Calculated properties

ScO(NH2) (space group Pmmn) was studied in r2SCAN+rVV10, where its total magnetic moment per atom equals 0.00 Bohr magnetons per atom.
Within r²SCAN, InGaCm2O6 (space group P21/c) is found to have a volume of 12.5 A^3/atom.
In the lab, AlPO4 (phase not stated) shows a density of 2618 kg/m³ (single crystal). CrVO4-type aluminium phosphate was studied in r²SCAN, where its density equals 3.50 g/cm3, its signed distance to the hull of all other phases (positive above) equals 55 meV per atom and its cohesive energy equals 5.86 eV per atom.
BaRh2GeAs (space group No. 107) was studied in r²SCAN, where its total magnetic moment per atom equals 0.00 Bohr magnetons per atom.
Within r2SCAN+D4, BiSbS2F2 (space group No. 4) is found to have a volume of 21.0 A^3/atom.
Within r²SCAN, Ti2CoCu (space group No. 156) is found to have a volume of 13.9 A^3/atom.
Within r²SCAN, BaCu2Ge2 (space group No. 12) is found to have a density of 6.27 g/cm3, a signed distance to the hull of all other phases (positive above) of 42 meV per atom, a cohesive energy of 3.85 eV per atom and a D(EF) of 0.38 per eV per atom.
Within r²SCAN, Hf9Ir3AlSi (space group No. 194) is found to have a density of 14.00 g/cm3, a signed distance to the hull of all other phases (positive above) of 113 meV per atom, a cohesive energy of 6.85 eV per atom and a D(EF) of 0.71 per eV per atom.
NaScS2 (space group R-3m) was studied in r2SCAN+rVV10, where its density equals 2.76 g/cm3, its signed distance to the hull of all other phases (positive above) equals -174 meV per atom and its cohesive energy equals 4.91 eV per atom.
Within r²SCAN, Cs5Au3TeO3 (space group No. 164) is found to have a volume of 34.3 A^3/atom.
BaSr3P2Br2 (space group No. 8) was studied in HSE, where its computed band gap Eg equals 2.19 eV.
Within r2SCAN+rVV10, Ag2CrS3 (space group No. 36) is found to have a volume of 20.6 A^3/atom.